DFT results

crystal & symmetry & functional & result \\
\hline
monoclinic TaV$_{2}$Pd$_{8}$ & C2/m & DFT-r2SCAN & modulus of the vanadium nuclear quadrupole coupling e²Qq/h 0.982 MHz; highest zero-field quadrupole resonance frequency of the V nuclei 0.193 MHz \\
Ti5Ta2Nb2 & P-1 & DFT-r2SCAN & modulus of the niobium nuclear quadrupole coupling e²Qq/h 23.6 MHz; highest zero-field quadrupole resonance frequency of the Nb nuclei 3.77 MHz \\
monoclinic MgAg$_{4}$Sb & C2/m & DFT-r2SCAN & modulus of the antimony nuclear quadrupole coupling e²Qq/h 169 MHz; highest zero-field quadrupole resonance frequency of the Sb nuclei 49.6 MHz \\
tetragonal Sr$_{2}$Rh$_{3}$CuBi$_{4}$ & P$\bar{4}$m2 & r2SCAN+rVV10 & modulus of the copper nuclear quadrupole coupling e²Qq/h 2.69 MHz; highest zero-field quadrupole resonance frequency of the Cu nuclei 1.34 MHz \\
monoclinic Y$_{6}$GeAs$_{2}$Te$_{3}$ & C2/m & r2SCAN+rVV10 & modulus of the arsenic nuclear quadrupole coupling e²Qq/h 6.09 MHz; highest zero-field quadrupole resonance frequency of the As nuclei 3.15 MHz \\
hexagonal LaZnGe & P6$_{3}$/mmc & DFT-r2SCAN & modulus of the germanium nuclear quadrupole coupling e²Qq/h 19.7 MHz; highest zero-field quadrupole resonance frequency of the Ge nuclei 3.28 MHz \\
BaGd2PtO5 & P4/mbm & DFT-r2SCAN & modulus of the gadolinium nuclear quadrupole coupling e²Qq/h 328 MHz; highest zero-field quadrupole resonance frequency of the Gd nuclei 164 MHz \\
SrMgPt2Ga & I-4m2 & DFT-r2SCAN & modulus of the magnesium nuclear quadrupole coupling e²Qq/h 1.80 MHz; highest zero-field quadrupole resonance frequency of the Mg nuclei 0.539 MHz; principal component of the electric field gradient at the gallium site 0.60 ×10²¹ V/m²; quadrupole asymmetry parameter for gallium 0.00; modulus of the gallium nuclear quadrupole coupling e²Qq/h 2.50 MHz; highest zero-field quadrupole resonance frequency of the Ga nuclei 1.25 MHz \\